Computed values

DFT-r2SCAN gives an isolated Ga solute atom in EuZn$_{2}$Ge$_{2}$ [P4/nmm, #129] (remark: it replaces Ge) an enthalpy of dissolution per solute atom at saturation of -0.12 eV and a volume change of the host lattice of -2.2 Å³ per solute atom. DFT-r2SCAN predicts that an isolated Sb solute atom in η-carbide-type Mo$_{3}$Fe$_{3}$N (remark: it replaces Fe) has an enthalpy of dissolution per solute atom at saturation of 0.24 eV and a volume change of the host lattice of 6.7 Å³ per solute atom. DFT-r2SCAN predicts that a dilute Sn solute in B20 CoSi [P213] (remark: it replaces Si) has an enthalpy of dissolution per solute atom at saturation of 1.77 eV and a volume change of the host lattice of 9.7 Å³ per solute atom. DFT-r2SCAN predicts that a dilute Ir solute in C40 TaSi2 [P6222] (remark: it replaces Ta) has an enthalpy of dissolution per solute atom at saturation of 1.75 eV, a volume change of the host lattice of -4.2 Å³ per solute atom and a strongest solute–vacancy binding energy among neighboring sites of 0.87 eV. DFT-r2SCAN predicts that a dilute Au solute in C54 TiGe2 [Fddd] (remark: it replaces Ge) has an enthalpy of dissolution per solute atom at saturation of 0.88 eV and a volume change of the host lattice of 6.0 Å³ per solute atom. DFT-r2SCAN gives dilute O at the B position (O$_{\mathrm{B}}$) in Nb$_{2}$B$_{3}$ [Cmcm, #63] an enthalpy of dissolution per solute atom at saturation of 2.73 eV and a volume change of the host lattice of 2.6 Å³ per solute atom. DFT-r2SCAN predicts that a dilute Sn solute in Ni3In [P63/mmc] (remark: it replaces In) has an enthalpy of dissolution per solute atom at saturation of -0.24 eV and a volume change of the host lattice of -0.7 Å³ per solute atom. DFT-r2SCAN gives a dilute Mg solute in LaNiSn [Pnma] (remark: it replaces Ni) an enthalpy of dissolution per solute atom at saturation of 0.75 eV and a volume change of the host lattice of 14.2 Å³ per solute atom. DFT-r2SCAN predicts that a dilute Cu solute in Co3GaAl3 [R-3m] (remark: it replaces Co) has an enthalpy of dissolution per solute atom at saturation of 0.11 eV and a volume change of the host lattice of 3.9 Å³ per solute atom. DFT-r2SCAN predicts that an isolated Rh solute atom in ZrAl$_{8}$C$_{7}$ [R$\bar{3}$m, #166] (remark: it replaces C) has an enthalpy of dissolution per solute atom at saturation of 2.56 eV and a volume change of the host lattice of 9.3 Å³ per solute atom. DFT-r2SCAN gives an isolated Nb solute atom in rhombohedral B$_{13}$C$_{2}$ (remark: it replaces C) an enthalpy of dissolution per solute atom at saturation of 0.28 eV and a volume change of the host lattice of 4.5 Å³ per solute atom. DFT-r2SCAN gives an isolated Mn solute atom in E-phase TiNiSi (remark: it replaces Ti) an enthalpy of dissolution per solute atom at saturation of 0.35 eV, a volume change of the host lattice of -1.5 Å³ per solute atom and a magnetic moment of the solute atom of 3.5 μB. DFT-r2SCAN gives an isolated As solute atom in NiPt$_{3}$Si$_{4}$ [P2$_{1}$/m, #11] (remark: it replaces Si) an enthalpy of dissolution per solute atom at saturation of 0.78 eV and a volume change of the host lattice of 3.8 Å³ per solute atom. DFT-r2SCAN gives an isolated Pt solute atom in MnGa$_{4}$ [Im$\bar{3}$m, #229] (remark: it replaces Ga) an enthalpy of dissolution per solute atom at saturation of 1.35 eV and a volume change of the host lattice of 3.5 Å³ per solute atom. DFT-r2SCAN predicts that a dilute Ba solute on Hf's site in rock-salt HfN [Fm-3m] has an enthalpy of dissolution per solute atom at saturation of 3.99 eV and a volume change of the host lattice of 14.7 Å³ per solute atom. DFT-r2SCAN predicts that an isolated Sn solute atom in L10 MnIr [P4/mmm, #123] (remark: it replaces Ir) has an enthalpy of dissolution per solute atom at saturation of 0.08 eV and a volume change of the host lattice of 8.5 Å³ per solute atom. DFT-r2SCAN gives an isolated Co solute atom in CaPdSi [P2$_{1}$/c, #14] (remark: it replaces Pd) an enthalpy of dissolution per solute atom at saturation of 0.63 eV and a volume change of the host lattice of -0.4 Å³ per solute atom. DFT-r2SCAN gives an isolated Ir solute atom in ScSbSe [P4/nmm, #129] (remark: it replaces Sb) an enthalpy of dissolution per solute atom at saturation of 1.66 eV and a volume change of the host lattice of -6.8 Å³ per solute atom. DFT-r2SCAN predicts that dilute Ta at the Ru position (Ta$_{\mathrm{Ru}}$) in Ru$_{2}$B$_{3}$ [P6$_{3}$/mmc, #194] has an enthalpy of dissolution per solute atom at saturation of 1.51 eV and a volume change of the host lattice of 4.4 Å³ per solute atom. DFT-r2SCAN gives an isolated Te solute atom in L12 Ni$_{3}$Cu (remark: it replaces Cu) an enthalpy of dissolution per solute atom at saturation of 0.73 eV and a volume change of the host lattice of 8.2 Å³ per solute atom. DFT-r2SCAN gives an isolated V solute atom in L12 Cu$_{3}$Al [Pm$\bar{3}$m, #221] (remark: it replaces Cu) an enthalpy of dissolution per solute atom at saturation of 0.83 eV, a volume change of the host lattice of 3.5 Å³ per solute atom and a magnetic moment of the solute atom of 1.4 μB. DFT-r2SCAN predicts that a dilute Si solute in Ni20Ga3B6 [Fm-3m] (remark: it replaces Ga) has an enthalpy of dissolution per solute atom at saturation of 0.20 eV and a volume change of the host lattice of -1.8 Å³ per solute atom. DFT-r2SCAN gives a dilute Al solute in AgAu2 [Immm] (remark: it replaces Ag) an enthalpy of dissolution per solute atom at saturation of 0.31 eV and a volume change of the host lattice of -2.7 Å³ per solute atom. DFT-r2SCAN gives an isolated Al solute atom in La$_{4}$Rh$_{3}$ [I$\bar{4}$3d, #220] (remark: it replaces La) an enthalpy of dissolution per solute atom at saturation of 0.91 eV and a volume change of the host lattice of -14.3 Å³ per solute atom.